First-principles data

Within MS-B86bl, As₂W in C2/m (+0.5% equibiaxial strain in (001)) is found to have an electronic density of states near the Fermi level (within about 0.2 eV) of 0.376 states/eV per atom, a strain energy of 0.764 meV per atom and a mean in-plane normal stress in the tension-positive convention of 1.491 GPa.
Zn2TiPbO6 in R3 was studied in WC, where its elastic modulus C13 equals 121.5 GPa, its elastic modulus C33 equals 229.9 GPa, its elastic modulus C44 equals 57.71 GPa, its Poisson's ratio ν_H in the Hill approximation equals 0.339, its polycrystalline P-wave velocity equals 6.050 km/s and its transverse elastic wave velocity in the polycrystal equals 2.983 km/s.